When Co_Ti in Ruddlesden–Popper O7Sr3Ti2 (1 in 4) is calculated with HSE06 hybrid DFT, the calculated energy gap between occupied and unoccupied states is 1.922 eV, the net μ_spin per cell is 1 Bohr magnetons and the maximum site-projected spin moment is 0.949 Bohr magnetons.
When Sb_V in O5VY2 in C2/c (1 in 4) is calculated with revM11, the calculated energy gap between occupied and unoccupied states is 8.625 eV, the net μ_spin per cell is 2 Bohr magnetons and the maximum site-projected spin moment is 0.951 Bohr magnetons.
When Ti_V in HfO10V2W in P4 (1 in 4) is calculated with r2SCAN meta-GGA, the calculated energy gap between occupied and unoccupied states is 0.121 eV.
When Pb substituting for Bi in UBi2O6 in P-3m1 (1 in 8) is calculated with DD-RSH-CAM, the calculated energy gap between occupied and unoccupied states is 1.457 eV, the net μ_spin per cell is 1 Bohr magnetons and the maximum site-projected spin moment is 0.315 Bohr magnetons.
When Hf_Ti (site 2 of 2) in Th2S3-type O3Ti2 in Pnma (4.17% Hf) is calculated with DFT (PBEsol), the calculated energy gap between occupied and unoccupied states is 0.053 eV.
We ran HSE06 hybrid DFT on Te_As in AsInS in P21/m (1 in 8) and found that its calculated energy gap between occupied and unoccupied states is 0.000 eV.
When Ge_Te in TlSe-type In0.5Ga0.5Te (1 in 16) is calculated with SCAN+rVV10, the calculated energy gap between occupied and unoccupied states is 0.000 eV.
We ran DFT (PBEsol) on Lu_Hf (15-fold site) in As4Hf2Pd4Ti in P1 (1 in 6) and found that its calculated energy gap between occupied and unoccupied states is 0.000 eV.
We ran r2SCAN meta-GGA on Rh substituting for Ta in LaTaO4 in Cmc21 (25% Rh) and found that its calculated energy gap between occupied and unoccupied states is 0.606 eV.
When H_O in LiNbO3-type MgO3Ti in R3c (1 in 24) is calculated with DD-RSH-CAM, the calculated energy gap between occupied and unoccupied states is 3.879 eV, the net μ_spin per cell is 1 Bohr magnetons and the maximum site-projected spin moment is 0.881 Bohr magnetons.
When Se_As (site 4 of 4) in As4GaIn7Sb4 in Pm (1 in 8) is calculated with HSE06 hybrid DFT, the calculated energy gap between occupied and unoccupied states is 0.000 eV.
When CdHg3S2Te2 in R3m is calculated with HSE06 hybrid DFT, the calculated energy gap between occupied and unoccupied states is 0.000 eV.
We ran HSE06 hybrid DFT on As substituting for Si in hexagonal WSi2 in P6222 (1 in 18) and found that its calculated energy gap between occupied and unoccupied states is 0.000 eV and its calculated largest eigenvalue gap in the neighborhood of the Fermi level is 0.218 eV. As measured, WSi2 (hexagonal, P6222) has a band gap of 0.4 eV (film, thermal gap from intrinsic region above 800 K, metastable phase, sheet resistivity vs temperature).
We ran DD-RSH-CAM on neutral V_Mg in MgNa2Se4Zr in P2/m (32-atom cell) and found that its calculated energy gap between occupied and unoccupied states is 0.000 eV, its net μ_spin per cell is 0.000 Bohr magnetons and its maximum site-projected spin moment is 0.000 Bohr magnetons.
We ran r2SCAN meta-GGA on a neutral P vacancy (site 6 of 6) in In8P6AsSb in Pm (32-atom cell) and found that its calculated energy gap between occupied and unoccupied states is 0.000 eV.
We ran HSE06+D3(BJ) on Sn_As in AsP3 in Cm (1 in 12) and found that its calculated energy gap between occupied and unoccupied states is 0.000 eV.